At the vdW-DF-C09 level, NaCl-type BaSe (uniaxially strained by -1% along [110]) shows a hole effective mass m$_{h}$* harmonically averaged over directions of 0.445 m_0, a total energy per atom referenced to zero strain of 0.550 meV per atom and a σ (uniaxial, tension positive) of -0.498 GPa.